Calculated properties

r2SCAN+SOC run on Sc4Ru3Si (P4/mmm), (110) surface, 11.4 Å film finished: density of states within about 0.2 eV of the Fermi level = 0.556 states/eV per atom
r2SCAN run on BaMn2C2 (I4/mmm) finished: density of states within about 0.2 eV of the Fermi level = 0.477 states/eV per atom, spin polarisation near the Fermi level = -28.92 %, largest spin moment on one atom = 1.524 μB